{"formula": "rhombohedral chromium(III) bromide", "case": "(0001) in-plane biaxial strain of -1.5%, no out-of-plane cell relaxation", "xc": "r2SCAN+rVV10", "remark": "doubtful", "mean electron mass [electron masses]": 1.74}
{"formula": "spinel magnesium thioaluminate", "xc": "PBEsol", "mean electron mass [electron masses]": 0.39}